optB86b-vdW run on CaRhSiN [P4/nmm], neutral Si vacancy, 32-atom cell, from the pure elements (remark: doubtful: it includes the strain energy of another functional's geometry) finished: E_form = 5.41 eV
PBEsol run on Sc-Pd-Au compound Sc₅Pd₄Au [P4/mmm], neutral Sc-site vacancy (VSc) (site 2 of 3), calculated in a cell of 40 atoms finished: density of states within about 0.4 eV of the Fermi energy = 0.724 states/eV per atom
r2SCAN run on Al₄As₂GaSb₃ [P1] finished: unit-cell parameter a = 4.223 Å, b = 5.948 Å, cell length c = 11.19 Å
HSE06+D3(BJ) run on S₂TaTe₂W [P-6m2] (remark: doubtful: a reported test of magnetic order or of stability may not show what is said of it) finished: density of states within about 0.4 eV of the Fermi energy = 0.544 states/eV per atom